Q: What does DFT (r2SCAN) give for CrNi6Pt2 (#12)?
A: The nearest neighbours (Ni–Ni) is 2.45 Å, the nearest neighbours (Ni–Pt) is 2.55 Å and the nearest neighbours (Cr–Pt) is 2.56 Å.

Task: estimate the r²SCAN+rVV10 result for CsAgZrSeS2 (#11).
Answer: nearest neighbours (Ag–S) 2.50 Å, nearest neighbours (Zr–S) 2.60 Å, nearest neighbours (Zr–Se) 2.66 Å and nearest neighbours (Cs–S) 3.44 Å